Computed values

V5Al4 [I4/mmm]
functional: r²SCAN
electronic DOS in a window of about ±0.2 eV centered on the Fermi energy: 0.528 states/eV per atom